low-density amorphous InGaZnO₄ (5.24 g/cm³), O atom (bonded to 3 In; 3.52 Å from the defect) at an O vacancy holding one H (charge -1; as H on metal; the missing O was bonded to 2 In and 1 Zn; nearest metals In at 1.6 Å, In at 1.8 Å, Zn at 2.2 Å, Zn at 2.6 Å and In at 3.4 Å) | LAK on r2SCAN geometries (remark: such values missed their lab check; a learned potential made the glass; metals trap two of the electrons, and in HSE06 such forms are almost never as stable as charge +1; the sign means little, as η is near 1) | quadrupole coupling C_Q of ¹⁷O 1.73 MHz